{"compound": "ZrPd2Pt", "space_group": "P4/mmm, #123", "system": "spin-orbit: if heavy", "method": "the Boltzmann equation for a metal (on r²SCAN's electron-phonon coupling, with PBEsol's spin-orbit correction)", "ρ_ph(300 K) from r2SCAN with any SOC correction [uOhm cm]": 15.22, "phonon-limited resistivity at 300 K along the most conductive direction (r2SCAN, with any spin-orbit correction) [uOhm cm]": 14.84, "ρ_max/ρ_min over directions (r2SCAN, SOC-corrected where applicable)": 1.08, "300 K mean free path of conduction electrons [nm]": 51.1, "electron transport relaxation time τ_tr at 300 K (Drude model, r2SCAN, incl. any SOC correction) [fs]": 49.3, "electrical resistivity of a square nanowire 8 nm wide at 300 K (r2SCAN, with any SOC correction) [uOhm cm]": 40.5}
{"compound": "Cs2Ba2SbP", "space_group": "Cmm2", "system": "element: Ba", "method": "r²SCAN+rVV10, harmonic", "lowest zone-center optical phonon frequency from r2SCAN (imaginary modes shown as negative) [cm-1]": 7, "r2SCAN wavenumber of the highest optical mode at Γ excluding the non-analytical term [cm-1]": 183, "softest cell-doubling zone-boundary phonon in r2SCAN (imaginary frequencies given as negative) [cm-1]": 15, "r2SCAN most negative phonon frequency (0 if no imaginary modes) [cm-1]": 0, "r²SCAN maximum phonon frequency ω_max [cm-1]": 198, "centre of gravity of the r²SCAN vibrational density of states [cm-1]": 80}
{"compound": "CsGaGe28P4", "space_group": "F-43m, #216", "system": "temperature: 300", "method": "Boltzmann equation in r²SCAN", "isotropic average of the lattice thermal conductivity tensor at 300 K (Boltzmann transport, r2SCAN meta-GGA) [W/m-K]": 6.11, "smallest principal value of the lattice thermal conductivity tensor at 300 K from the Boltzmann transport equation with r²SCAN [W/m-K]": 6.11, "ratio of κ_L in the most conductive direction to that in the least conductive at 300 K (Boltzmann transport, r²SCAN)": 1.00, "mean ratio of phonon line width to phonon frequency at 300 K (DFT-BTE, r2SCAN) [%]": 0.66, "off-diagonal share of the lattice thermal conductivity at 300 K from r2SCAN Boltzmann transport [%]": 2.53}
{"compound": "YAgOTe", "space_group": "P4/nmm", "method": "TASK", "theoretical direct–fundamental bandgap difference (TASK) [eV]": 0.06}
{"compound": "ScCuSi2As4", "space_group": "I-4", "method": "DD-r²SCANH with spin-orbit coupling", "theoretical bandgap energy [eV]": 1.40}
{"compound": "Ba2LaHg2Zn", "space_group": "P4/mmm, #123", "method": "r2SCAN", "compression modulus [GPa]": 33}
{"compound": "MgNi4H4", "space_group": "I4/m", "system": "spin-orbit: if heavy", "method": "anisotropic Eliashberg theory in r²SCAN", "anisotropic Eliashberg T_c (r2SCAN, with any spin-orbit correction) [K]": 0.0}
{"compound": "Sc2O2Te", "space_group": "P-3m1, #164", "system": "(01-12) surface plane", "method": "r2SCAN", "specific surface energy [J m-2]": 0.51}
{"compound": "Cs2Li2SnO4", "space_group": "P-1, #2", "system": "temperature: 300", "method": "r2SCAN", "r2SCAN BTE lattice thermal conductivity along c at 300 K [W/m-K]": 0.76}
{"compound": "Ru4ZnSi3", "space_group": "Im-3m, #229", "method": "r2SCAN", "heat of formation [eV atom⁻¹]": -0.51}
{"compound": "Tl2PdSe2", "space_group": "Cmc21", "method": "HSE06", "theoretical bandgap energy [eV]": 0.44}
{"compound": "Ag2MoO4", "space_group": "Fd-3m", "method": "r²SCAN+U", "compression modulus [GPa]": 84}
{"compound": "ScPtAl", "space_group": "Cmcm, #63", "system": "(021) surface plane", "method": "r²SCAN+rVV10", "specific surface energy [J m-2]": 1.80}
{"compound": "V6CoGa", "space_group": "P-4m2", "method": "r2SCAN", "compression modulus [GPa]": 184}
{"compound": "LiMoO2", "space_group": "P-1, #2", "method": "strained cells' levels (r²SCAN, without spin-orbit coupling)", "deformation potential Ξ of the conduction band [eV]": 2.5}
{"compound": "La2NiO4", "space_group": "I4/mmm", "system": "temperature: 300", "method": "Boltzmann equation in PET-MAD, on a structure that the potential relaxed and DFT didn't", "fractional contribution of the wave-like channel to κ_ph at T = 300 K from the BTE using a machine-learning potential (MLP) [%]": 4.17, "four-phonon scattering rate normalized to the total rate for heat-carrying phonons at 300 K (BTE with MLP force constants) [%]": 7.9, "phonon mean-free-path at a normalised accumulated thermal conductivity of 0.5 at 300 K (Peierls–Boltzmann equation, ML interatomic potential) [nm]": 7.9, "lattice thermal conductivity along the a axis at 300 K from the Boltzmann transport equation with a machine learning interatomic potential [W/m-K]": 8.55, "MLIP-based phonon thermal conductivity in the b direction at 300 K from Boltzmann transport theory [W/m-K]": 8.55, "c-axis lattice thermal conductivity at 300 K from the Boltzmann transport equation with a machine-learned potential [W/m-K]": 2.19}
{"compound": "alpha-NF3", "space_group": "Pnma", "method": "HSE06", "theoretical bandgap energy [eV]": 9.12}
{"compound": "Rh2Ga9", "space_group": "I4/m", "method": "r2SCAN", "compression modulus [GPa]": 87}
{"compound": "half-Heusler HfCoSb", "space_group": "F-43m, #216", "method": "optB86b-vdW", "calculated density [g cm⁻³]": 10.90, "E_hull (compound itself excluded from the hull) [meV/atom]": -252}
{"compound": "KCu2Te2", "space_group": "I4/mmm, #139", "method": "r2SCAN", "mean atomic volume [Å3/atom]": 25.8}
{"compound": "V2CrSi", "space_group": "Ama2", "method": "r2SCAN", "net spin moment [μB per atom]": 0.00}
{"compound": "Pb3Mo2O9", "space_group": "R-3m, #166", "method": "r²SCANh", "theoretical bandgap energy [eV]": 2.96}
{"compound": "Cu3ScSe3", "space_group": "R-3, #148", "system": "temperature: 300", "method": "Boltzmann equation in PET-MAD, on a structure that the potential relaxed and DFT didn't", "fractional contribution of the wave-like channel to κ_ph at T = 300 K from the BTE using a machine-learning potential (MLP) [%]": 20.42, "four-phonon scattering rate normalized to the total rate for heat-carrying phonons at 300 K (BTE with MLP force constants) [%]": 17.0, "phonon mean-free-path at a normalised accumulated thermal conductivity of 0.5 at 300 K (Peierls–Boltzmann equation, ML interatomic potential) [nm]": 18.3, "lattice thermal conductivity along the a axis at 300 K from the Boltzmann transport equation with a machine learning interatomic potential [W/m-K]": 1.15, "MLIP-based phonon thermal conductivity in the b direction at 300 K from Boltzmann transport theory [W/m-K]": 1.15, "c-axis lattice thermal conductivity at 300 K from the Boltzmann transport equation with a machine-learned potential [W/m-K]": 1.58}
{"compound": "CrB-type YGe", "system": "(001) surface plane", "method": "r2SCAN", "specific surface energy [J m-2]": 1.11}
{"compound": "RuBi2Sb2I2", "space_group": "Cm", "method": "HSE06", "theoretical minimum direct band gap [eV]": 1.09}
{"compound": "Chevrel-phase Mo3S4", "method": "r²SCAN+rVV10, from the Fermi surface", "average plasma frequency ω_p [eV]": 1.67}
{"compound": "Hf3Co", "space_group": "Cmcm", "method": "r2SCAN", "heat of formation [eV atom⁻¹]": -0.16}
{"compound": "InTe (indium(II) telluride)", "space_group": "Fm-3m, #225", "method": "r²SCAN, intrinsic part, bands filled at 300 K", "σ_SH (r2SCAN, spin ∥ spin current) [ħ/e S/cm]": 0, "r2SCAN SHC [ħ/e S/cm]": 53}
{"compound": "Mg2CuAgSb2", "space_group": "I-4c2, #120", "method": "r²SCAN+rVV10", "calculated density [g cm⁻³]": 6.20, "E_hull (compound itself excluded from the hull) [meV/atom]": 45, "E_coh per atom [eV atom⁻¹]": 3.01}
{"compound": "MgZn5Be4S10", "space_group": "Cm", "system": "bands: hse06, direction: fastest, kelvin: 300, field: 100, length: 50", "method": "ensemble Monte Carlo (on r²SCAN's valleys corrected by HSE06)", "MC-simulated electron mobility μ_n along the applied field [cm² V⁻¹ s⁻¹]": 250}
{"compound": "ZrCuSiAs-type LaZnAsO", "system": "temperature: 300", "method": "r2SCAN", "lattice contribution to the thermal conductivity at 300 K, maximized over direction (Boltzmann equation, r2SCAN functional) [W/m-K]": 7.39, "isotope-pure κ_ph at T = 300 K, averaged over directions (BTE, r2SCAN) [W/m-K]": 6.00, "four-phonon contribution to the total scattering rate of heat-carrying phonons at 300 K (BTE, r2SCAN) [%]": 6.6, "MFP below which phonons contribute 50% of κ_lat at 300 K (r²SCAN, BTE) [nm]": 20.0, "lattice thermal conductivity along the a axis at 300 K from the Boltzmann transport equation with r2SCAN [W/m-K]": 7.39, "b-axis lattice thermal conductivity at 300 K from the Boltzmann transport equation with r2SCAN [W/m-K]": 7.39}
{"compound": "Be2B2O5", "space_group": "Cc, #9", "method": "r2SCAN", "compression modulus [GPa]": 209}